Calculated properties

## zirconium (P6_3/mmc, hexagonal), F_i, at 1 bar F2, assuming no compound formation
PBEsol on rescaled r²SCAN geometries results
remark: not checked against measurements; beyond the dilute limit, so only a formal value
log10 of the equilibrium concentration of dissolved F in atoms per host atom at 100 °C: 46.4
log10 of the equilibrium concentration of dissolved F in atoms per host atom at 400 °C: 23.9
log10 of the equilibrium concentration of dissolved F in atoms per host atom at 800 °C: 13.5

## palladium (Fm-3m, cubic), F at a vacancy trap site, vacancies in thermal equilibrium, HF and H2 partial pressures of 1 bar each, neglecting compound formation
r²SCAN+rVV10 on rescaled r²SCAN geometries results
remark: not checked against measurements; run without spin, though r2SCAN would give the crystal moments
log10 of the equilibrium concentration of dissolved F in atoms per host atom at 100 °C: -37.5
log10 of the equilibrium concentration of dissolved F in atoms per host atom at 400 °C: -21.8
log10 of the equilibrium concentration of dissolved F in atoms per host atom at 800 °C: -14.4

## nickel disilicide (Fm-3m, cubic), F_i, at 1 bar F2, assuming no compound formation
r²SCAN+rVV10 on rescaled r²SCAN geometries results
remark: not checked against measurements; beyond the dilute limit, so only a formal value
log10 of the equilibrium concentration of dissolved F in atoms per host atom at 100 °C: 1.3
log10 of the equilibrium concentration of dissolved F in atoms per host atom at 400 °C: -1.1

## Ta5N6 (P6_3/mcm, hexagonal), F_i, at 1 bar F2, assuming no compound formation
r2SCAN meta-GGA results
remark: not checked against measurements; the real crystal is probably full of vacancies, unlike this ideal one; beyond the dilute limit, so only a formal value
log10 of the equilibrium concentration of dissolved F in atoms per host atom at 100 °C: -0.7